Simulation summary

YGe in Pnma
functional: r2SCAN
vibrational Helmholtz energy A$_{vib}$ at 50 K: 27 meV/atom
vibrational Helmholtz energy A$_{vib}$ at 100 K: 24 meV/atom
vibrational Helmholtz energy A$_{vib}$ at 200 K: 4 meV/atom
vibrational Helmholtz energy A$_{vib}$ at 298 K: -27 meV/atom
vibrational Helmholtz energy A$_{vib}$ at 600 K: -166 meV/atom
vibrational Helmholtz energy A$_{vib}$ at 1000 K: -410 meV/atom

AgMo3O6(PO4)2 in P21/m
functional: r2SCAN+U
vibrational Helmholtz energy A$_{vib}$ at 50 K: 83 meV/atom
vibrational Helmholtz energy A$_{vib}$ at 100 K: 81 meV/atom
vibrational Helmholtz energy A$_{vib}$ at 200 K: 71 meV/atom
vibrational Helmholtz energy A$_{vib}$ at 298 K: 54 meV/atom
vibrational Helmholtz energy A$_{vib}$ at 600 K: -30 meV/atom
vibrational Helmholtz energy A$_{vib}$ at 1000 K: -193 meV/atom

cubic Hg$_3$BeTe$_4$ in P-43m
functional: r2SCAN+rVV10
vibrational Helmholtz energy A$_{vib}$ at 50 K: 21 meV/atom
vibrational Helmholtz energy A$_{vib}$ at 100 K: 11 meV/atom
vibrational Helmholtz energy A$_{vib}$ at 200 K: -21 meV/atom
vibrational Helmholtz energy A$_{vib}$ at 298 K: -64 meV/atom
vibrational Helmholtz energy A$_{vib}$ at 600 K: -241 meV/atom
vibrational Helmholtz energy A$_{vib}$ at 1000 K: -535 meV/atom

orthorhombic CsHoZnSe$_3$ in Cmcm
functional: r2SCAN+rVV10
vibrational Helmholtz energy A$_{vib}$ at 50 K: 21 meV/atom
vibrational Helmholtz energy A$_{vib}$ at 100 K: 15 meV/atom
vibrational Helmholtz energy A$_{vib}$ at 200 K: -12 meV/atom
vibrational Helmholtz energy A$_{vib}$ at 298 K: -51 meV/atom
vibrational Helmholtz energy A$_{vib}$ at 600 K: -212 meV/atom
vibrational Helmholtz energy A$_{vib}$ at 1000 K: -487 meV/atom